Calculated properties

an O vacancy with added 2 H near the interface of amorphous HfO2 on amorphous InGaZn4O7 (2.7 Å into the amorphous InGaZn4O7 from interface 1) was studied in HSE06 (remark: one site in one model; includes a wider rearrangement of the stack; a lower structure may be missing; the passivant doesn't stay bonded at the defect; binding against interstitial H probably comes from the glass's unlike sites, not an attraction; not checked against measurements), where its binding energy (positive if bound) relative to 2 separate atoms of interstitial H 5.8 Å into the amorphous InGaZn4O7 (Fermi level at mid-gap of amorphous InGaZn4O7) equals 0.98 eV.